We ran band alignment (HSE06, as a correction to r2SCAN+rVV10) on the (111) surface of Ba2ZnTeO6 (space group Fm-3m) (against: water) (remark: about 0.9 eV less on a face of like energy) and found that its lower of the HER and OER driving forces at pH 7 for the most stable facet (HSE06) is 0.52 eV.